Simulation summary

| formula | system | theory | remark | segregation energy from its most stable site in bulk Al (negative if bound) (most stable site) [eV] |
|---|---|---|---|---|
| Mg at the Σ19 (331)[11̄0] symmetric tilt CSL boundary in fcc Al | number of solute atoms per unit GB area = 1.15 nm⁻² | DFT-r2SCAN | this method missed its lab check | -0.26 |